Simulation summary

compound, functional, remark, "reaction energy relative to isolated adsorbed species, without coadsorbate interactions [eV]"
elementary step AlHI₂* → AlHI* + I* at the Al/Ir-terminated (110) surface of IrAl, rev-vdW-DF2, this method puts whole depositions too far uphill; a bond is so stretched that an adsorbate may be little more than its pieces, -0.46